Calculated properties

crystal  space group  case  experiment  functional  result
SiTeSe  P1̄, #2  -  -  r2SCAN+rVV10  density 4.24 g/cm³; energy above competing phases -1 meV/atom; cohesive energy 3.64 eV/atom
Fe3O2F5  P21/c  -  -  r2SCAN+U  density 4.22 g/cm³; energy above competing phases 27 meV/atom
Hf₂CO₂  P3̄m1, #164  -  -  r2SCAN+rVV10  density 11.50 g/cm³; energy above competing phases 161 meV/atom; cohesive energy 7.96 eV/atom
Ho8Ir24B5  R-3m  -  -  r2SCAN  density 17.90 g/cm³; energy above competing phases -5 meV/atom; states at Fermi level 0.34 per eV per atom
In₃O₄  P2₁/c, #14  -  -  r2SCAN  density 6.67 g/cm³; energy above competing phases 50 meV/atom; cohesive energy 4.37 eV/atom
TlGeTe  R3̄m, #166  -  -  r2SCAN+rVV10  density 7.05 g/cm³; energy above competing phases 212 meV/atom; cohesive energy 2.98 eV/atom; states at Fermi level 0.06 per eV per atom
Cu₄Y₃ErGe₄  P3̄m1, #164  -  -  r2SCAN+rVV10  density 7.19 g/cm³; energy above competing phases 26 meV/atom; states at Fermi level 0.39 per eV per atom
ZnBeGe₂As₄  I4̄2m, #121  -  -  r2SCAN  density 5.12 g/cm³; energy above competing phases 15 meV/atom; cohesive energy 3.29 eV/atom
Nb4As3  Cmcm  -  -  r2SCAN  density 8.08 g/cm³; energy above competing phases 24 meV/atom; cohesive energy 5.61 eV/atom; states at Fermi level 0.50 per eV per atom
PtSe  R3̄m, #166  non-spin-polarized  -  r2SCAN+rVV10  density 11.58 g/cm³; cohesive energy 4.73 eV/atom; states at Fermi level 0.509 per eV per atom
Li6Ca14P6SI14  P-3  -  -  r2SCAN  density 3.59 g/cm³; energy above competing phases 6 meV/atom; cohesive energy 3.56 eV/atom
Mg₃BiO₅  P1̄, #2  -  -  r2SCAN+rVV10  density 6.01 g/cm³; energy above competing phases 57 meV/atom; cohesive energy 4.82 eV/atom
Ag2RhSiSe5  C2/m  -  -  r2SCAN+rVV10  density 5.95 g/cm³; energy above competing phases 44 meV/atom; cohesive energy 3.74 eV/atom
CoRuWTe6  P21  -  -  r2SCAN+rVV10  density 8.50 g/cm³; energy above competing phases 38 meV/atom; cohesive energy 4.10 eV/atom; states at Fermi level 0.18 per eV per atom
AlPa₂C₂  I4/mmm, #139  -  -  PBEsol  density 10.63 g/cm³; energy above competing phases -16 meV/atom; states at Fermi level 0.70 per eV per atom
ZrNi₂O₄  P1, #1  -  -  r2SCAN+U  density 6.01 g/cm³; energy above competing phases 52 meV/atom
SnBiBa₃O₄  P4mm, #99  -  -  r2SCAN  density 6.86 g/cm³; energy above competing phases 68 meV/atom; cohesive energy 4.78 eV/atom; states at Fermi level 0.15 per eV per atom
ScAg₂Cl₇  C2/m, #12  -  -  r2SCAN+rVV10  density 3.41 g/cm³; energy above competing phases 27 meV/atom; cohesive energy 3.30 eV/atom
Sr2Sc2O5  Pnma  -  -  r2SCAN  density 4.42 g/cm³; energy above competing phases 62 meV/atom; cohesive energy 6.31 eV/atom
BiSn₂Nb  C2/m, #12  -  -  r2SCAN+rVV10  density 8.94 g/cm³; energy above competing phases 131 meV/atom; cohesive energy 4.05 eV/atom; states at Fermi level 0.53 per eV per atom
AgAlO2  Fmmm  -  -  r2SCAN  density 4.57 g/cm³; energy above competing phases 195 meV/atom; cohesive energy 5.02 eV/atom
CaCSbF  C2/m  -  -  r2SCAN  density 4.10 g/cm³; energy above competing phases 247 meV/atom; cohesive energy 4.90 eV/atom; states at Fermi level 0.07 per eV per atom
Mo₃Sn₂O₈  R3m, #160  -  -  r2SCAN+rVV10  density 5.66 g/cm³; cohesive energy 5.59 eV/atom
ZnNi₇Mn₄  P4/mmm, #123  -  -  r2SCAN  density 8.32 g/cm³; energy above competing phases 27 meV/atom; cohesive energy 4.14 eV/atom; states at Fermi level 0.34 per eV per atom
Cu₅Si₂S  P2₁/m, #11  -  -  r2SCAN  density 6.00 g/cm³; energy above competing phases 75 meV/atom; cohesive energy 4.10 eV/atom; states at Fermi level 0.24 per eV per atom
WHfBaO₆  P1̄, #2  -  -  r2SCAN  density 7.54 g/cm³; energy above competing phases 71 meV/atom; cohesive energy 6.83 eV/atom
TaLaON₂  Imma, #74  -  -  r2SCAN+rVV10  density 9.23 g/cm³; energy above competing phases 46 meV/atom; cohesive energy 7.27 eV/atom
GaIn₂FeO₆  Pmma, #51  -  -  r2SCAN+U+rVV10  density 6.47 g/cm³; energy above competing phases 8 meV/atom
TiHf₂N₄  Pnma, #62  -  -  r2SCAN  density 9.72 g/cm³; energy above competing phases 68 meV/atom; cohesive energy 6.97 eV/atom
HP-Bi2O3  P31c  -  Bi2O3 (phase not stated): density 9.044 g/cm³ (from fused basic nitrate)  optB86b-vdW  density 9.88 g/cm³; energy above competing phases 30 meV/atom
TiFeBa₃N₄  C2/c, #15  -  -  r2SCAN  density 5.34 g/cm³; energy above competing phases -17 meV/atom; cohesive energy 4.93 eV/atom
MgAg₂O₂  P2₁2₁2, #18  -  -  r2SCAN  density 6.34 g/cm³; energy above competing phases 92 meV/atom; cohesive energy 3.81 eV/atom